Q: What does r2SCAN+rVV10 give for a single Zr adatom on monolayer MoSe2 (remark: the adatom is metastable, as it's lower once it enters or rearranges the surface)?
A: The distance to the nearest Se atom (at its lowest site) is 2.58 Å, the height above the clean surface's outermost atom (at its lowest site) is 1.72 Å, the Bader charge (at its lowest site) is 1.06 e and the magnitude of its Hirshfeld spin moment (at its lowest site) is 2.02 μB.